{"compound": "beta-trisilicon tetranitride", "system": "interstitial C atom, net spin 1 μB at charge +1 and 2 μB at charge 0, in a metastable form at charge 0", "method": "r²SCAN", "remark": "from an extrapolated curve; such values missed their lab check", "relaxation energy (charge 0, from the geometry of charge +1) [eV]": 2.93, "Huang Rhys factor (charge 0, from the geometry of charge +1)": 61}
{"compound": "diamond (carbon)", "system": "substitutional Cu, net spin 3 μB at charge 0 and 2 μB at charge -1", "method": "HSE", "remark": "such values missed their lab check", "relaxation energy (charge 0, from the geometry of charge -1) [eV]": 0.19, "Huang Rhys factor (charge 0, from the geometry of charge -1)": 4.1, "effective phonon energy (charge 0, along the 0/-1 configuration coordinate) [meV]": 46, "relaxation energy (charge -1, from the geometry of charge 0) [eV]": 0.17, "Huang Rhys factor (charge -1, from the geometry of charge 0)": 3.8, "effective phonon energy (charge -1, along the 0/-1 configuration coordinate) [meV]": 45}
{"compound": "cubic indium sesquioxide", "system": "pair made of an O vacancy and an O vacancy, net spin 1 μB at charge +3 and 0 μB at charge +2, in a metastable form at charge +3", "method": "r²SCAN", "remark": "one charge is never the lowest (negative U); the pair isn't bound at some charges; such values missed their lab check", "relaxation energy (charge +3, from the geometry of charge +2) [eV]": 0.61, "Huang Rhys factor (charge +3, from the geometry of charge +2)": 23, "effective phonon energy (charge +3, along the +3/+2 configuration coordinate) [meV]": 20, "relaxation energy (charge +2, from the geometry of charge +3) [eV]": 0.55, "Huang Rhys factor (charge +2, from the geometry of charge +3)": 20, "effective phonon energy (charge +2, along the +3/+2 configuration coordinate) [meV]": 19}
{"compound": "AlN (aluminium nitride)", "system": "C dopant on a N site, net spin 0 μB at charge +5 and 1 μB at charge +4, in a metastable form at charge +4", "method": "r²SCAN", "remark": "it has rearranged away from the named sites; an unsure charge correction; one charge would lose its carrier to a band; such values missed their lab check", "relaxation energy (charge +5, from the geometry of charge +4) [eV]": 0.88, "Huang Rhys factor (charge +5, from the geometry of charge +4)": 21, "effective phonon energy (charge +5, along the +5/+4 configuration coordinate) [meV]": 35, "relaxation energy (charge +4, from the geometry of charge +5) [eV]": 1.03, "Huang Rhys factor (charge +4, from the geometry of charge +5)": 21, "effective phonon energy (charge +4, along the +5/+4 configuration coordinate) [meV]": 43}
{"compound": "4H-carborundum", "space_group": "P6_3mc", "system": "Hg dopant on a Si site, on the hexagonal site of Si, net spin 3 μB at charge +1 and 2 μB at charge 0", "method": "r²SCAN", "remark": "such values missed their lab check", "relaxation energy (charge +1, from the geometry of charge 0) [eV]": 0.23, "Huang Rhys factor (charge +1, from the geometry of charge 0)": 4.8, "effective phonon energy (charge +1, along the +1/0 configuration coordinate) [meV]": 35, "relaxation energy (charge 0, from the geometry of charge +1) [eV]": 0.25, "Huang Rhys factor (charge 0, from the geometry of charge +1)": 4.9, "effective phonon energy (charge 0, along the +1/0 configuration coordinate) [meV]": 38}
{"compound": "monoclinic HfO2", "space_group": "P21/c", "system": "Ta on Hf's site, net spin 0 μB at charge +1 and 1 μB at charge 0", "method": "HSE", "remark": "such values missed their lab check", "relaxation energy (charge +1, from the geometry of charge 0) [eV]": 0.89, "Huang Rhys factor (charge +1, from the geometry of charge 0)": 15, "effective phonon energy (charge +1, along the +1/0 configuration coordinate) [meV]": 52, "relaxation energy (charge 0, from the geometry of charge +1) [eV]": 0.85, "Huang Rhys factor (charge 0, from the geometry of charge +1)": 15, "effective phonon energy (charge 0, along the +1/0 configuration coordinate) [meV]": 50}
{"compound": "zinc-blende Si0.5Ge0.5", "system": "interstitial vanadium atom, an ordered alloy, net spin 3 μB at charge +2 and 4 μB at charge +1", "method": "r²SCAN", "remark": "such values missed their lab check", "relaxation energy (charge +2, from the geometry of charge +1) [eV]": 0.01, "Huang Rhys factor (charge +2, from the geometry of charge +1)": 0.56, "effective phonon energy (charge +2, along the +2/+1 configuration coordinate) [meV]": 24, "relaxation energy (charge +1, from the geometry of charge +2) [eV]": 0.01, "Huang Rhys factor (charge +1, from the geometry of charge +2)": 0.56, "effective phonon energy (charge +1, along the +2/+1 configuration coordinate) [meV]": 24}
{"compound": "diamond cubic Si", "space_group": "Fd-3m", "system": "Sc on Si's site, net spin 0 μB at charge +1 and 1 μB at charge 0, in a metastable form at charge +1", "method": "HISS", "remark": "from an extrapolated curve; such values missed their lab check", "relaxation energy (charge +1, from the geometry of charge 0) [eV]": 0.25, "Huang Rhys factor (charge +1, from the geometry of charge 0)": 18}
{"compound": "hafnon (hafnium orthosilicate)", "system": "O vacancy, net spin 0 μB at charge +2 and 1 μB at charge +1", "method": "HSE", "remark": "one charge is never the lowest (negative U); such values missed their lab check", "relaxation energy (charge +2, from the geometry of charge +1) [eV]": 2.71, "relaxation energy (charge +1, from the geometry of charge +2) [eV]": 2.13}
{"compound": "monoclinic gallia", "system": "interstitial N atom, net spin 0 μB at charge +3 and 1 μB at charge +2, in a metastable form at charge +3", "method": "HSE", "remark": "the same atoms are lower as another defect; such values missed their lab check", "relaxation energy (charge +3, from the geometry of charge +2) [eV]": 1.51, "Huang Rhys factor (charge +3, from the geometry of charge +2)": 39, "effective phonon energy (charge +3, along the +3/+2 configuration coordinate) [meV]": 34, "relaxation energy (charge +2, from the geometry of charge +3) [eV]": 1.68, "Huang Rhys factor (charge +2, from the geometry of charge +3)": 39, "effective phonon energy (charge +2, along the +3/+2 configuration coordinate) [meV]": 39}
{"compound": "quartz (silicon dioxide)", "space_group": "P3_221", "system": "interstitial Ir atom, net spin 0 μB at charge -1 and 1 μB at charge -2, in a metastable form at charge -2", "method": "DD-r²SCAN", "remark": "such values missed their lab check", "relaxation energy (charge -1, from the geometry of charge -2) [eV]": 1.69}
{"compound": "GaN (gallium(III) nitride)", "system": "N self-interstitial, net spin 1 μB at charge +2 and 2 μB at charge +1", "method": "DD-r²SCAN", "remark": "such values missed their lab check", "relaxation energy (charge +2, from the geometry of charge +1) [eV]": 0.86, "Huang Rhys factor (charge +2, from the geometry of charge +1)": 23, "effective phonon energy (charge +2, along the +2/+1 configuration coordinate) [meV]": 33, "relaxation energy (charge +1, from the geometry of charge +2) [eV]": 1.12, "Huang Rhys factor (charge +1, from the geometry of charge +2)": 27, "effective phonon energy (charge +1, along the +2/+1 configuration coordinate) [meV]": 39}
{"compound": "InGaZnO4 (indium gallium zinc oxide)", "space_group": "P2/m", "system": "pair made of a Zn vacancy and an interstitial H atom, with its cations ordered, net spin 1 μB at charge 0 and 0 μB at charge -1", "method": "DD-r²SCAN", "remark": "one charge is never the lowest (negative U); from an extrapolated curve; such values missed their lab check", "relaxation energy (charge 0, from the geometry of charge -1) [eV]": 1.36, "Huang Rhys factor (charge 0, from the geometry of charge -1)": 51}
{"compound": "corundum (aluminium oxide)", "system": "interstitial C atom, net spin 1 μB at charge -1 and 0 μB at charge -2", "method": "HISS", "remark": "such values missed their lab check", "relaxation energy (charge -1, from the geometry of charge -2) [eV]": 1.80, "Huang Rhys factor (charge -1, from the geometry of charge -2)": 42, "effective phonon energy (charge -1, along the -1/-2 configuration coordinate) [meV]": 36, "relaxation energy (charge -2, from the geometry of charge -1) [eV]": 2.24, "Huang Rhys factor (charge -2, from the geometry of charge -1)": 36, "effective phonon energy (charge -2, along the -1/-2 configuration coordinate) [meV]": 58}
{"compound": "Ge (germanium)", "system": "substitutional Ta, net spin 1 μB at charge 0 and 2 μB at charge -1", "method": "r²SCAN", "remark": "such values missed their lab check", "relaxation energy (charge 0, from the geometry of charge -1) [eV]": 0.03, "Huang Rhys factor (charge 0, from the geometry of charge -1)": 1.9, "effective phonon energy (charge 0, along the 0/-1 configuration coordinate) [meV]": 15, "relaxation energy (charge -1, from the geometry of charge 0) [eV]": 0.03, "Huang Rhys factor (charge -1, from the geometry of charge 0)": 1.9, "effective phonon energy (charge -1, along the 0/-1 configuration coordinate) [meV]": 15}